First-principles data

WMoS4, neutral Mo vacancy in a sheet, 24-atom cell | PBEsol | electron affinity: 5.6 eV
tetragonal PdMnNb2 (110) surface (P4/mmm), 6.1 Å thin film | HSE03 (remark: doubtful) | density of states within about 0.2 eV of the Fermi level: 0.423 states/eV per atom
V5Mo4 (I4/mmm) | HSE06 | density of states within about 0.2 eV of the Fermi level: 0.797 states/eV per atom
tetragonal NiTa8 (I4/mmm) | EAM (force field) | lowest optical phonon at the zone centre (negative if imaginary): 49.94 cm⁻¹
CaMgCu (P31m), Pt substituting for Cu (next to 3 Ca and 6 Mg), 1 in 18 | r2SCAN | substitution energy: -2.3 eV
ScAgGa (P63/mmc), (11-20) surface, 8.9 Å film | r²SCAN+rVV10 | density of states within about 0.2 eV of the Fermi level: 0.674 states/eV per atom
rhombohedral Cu2Co3 (10-11) surface (R-3m), 8.5 Å thin film | PBEsol | density of states within about 0.2 eV of the Fermi level: 0.876 states/eV per atom | spin polarisation near the Fermi level: -62.53 % | largest spin moment on one atom: 1.830 μB
tetragonal NiZrGe (P4/nmm), point defect Bi_Ge, 1 of 8 replaced | HSE06 | density of states within about 0.4 eV of the Fermi level: 0.329 states/eV per atom